Computed values

KTiF4 [Pnma, orthorhombic] by r2SCAN+U => largest sphere-integrated spin magnetisation 0.70 Bohr magnetons, relative energy of the lowest-lying non-altermagnetic spin structure (lowest altermagnet taken as zero) 0.0 meV per magnetic atom
K3CdNi2F9 [P-3m1, trigonal] by r2SCAN+U => largest sphere-integrated spin magnetisation 1.74 Bohr magnetons
gold(II) sulfate (AuSO4) [C2/c, monoclinic] by DFT (r2SCAN) => largest sphere-integrated spin magnetisation 0.53 Bohr magnetons, avg. spin splitting (VBM − 1 eV to VBM) 0.039 eV, mean spin splitting ⟨ΔEs⟩ of the empty bands (lowest 1 eV) 0.017 eV, relative energy of the lowest-lying non-altermagnetic spin structure (lowest altermagnet taken as zero) 1.6 meV per magnetic atom
stibivanite (VSb2O5) [C2/c, monoclinic] by r2SCAN+U => largest sphere-integrated spin magnetisation 0.69 Bohr magnetons
Pu(NO2)3 [R3m] by r2SCAN+U => largest sphere-integrated spin magnetisation 4.52 Bohr magnetons
Ti4VGe3 [I4/mcm, tetragonal] by DFT (r2SCAN) => largest sphere-integrated spin magnetisation 0.90 Bohr magnetons
Mg4MnPt5 [P4/mmm] by DFT (r2SCAN) => largest sphere-integrated spin magnetisation 4.09 Bohr magnetons
Ti2FeIr2CuAl2 [P-4m2] by DFT (r2SCAN) => largest sphere-integrated spin magnetisation 1.91 Bohr magnetons
MnFeAs4 [P2/m, monoclinic] by DFT (r2SCAN) => largest sphere-integrated spin magnetisation 3.01 Bohr magnetons
HfVF6 [C2/m] by r2SCAN+U => largest sphere-integrated spin magnetisation 2.28 Bohr magnetons
Na2Mn2S3 [C2/c, monoclinic] by DFT (r2SCAN) => largest sphere-integrated spin magnetisation 4.07 Bohr magnetons, relative energy of the lowest-lying non-altermagnetic spin structure (lowest altermagnet taken as zero) -14 meV per magnetic atom
MnIn2SeS3 [P1] by r2SCAN+rVV10 => largest sphere-integrated spin magnetisation 4.18 Bohr magnetons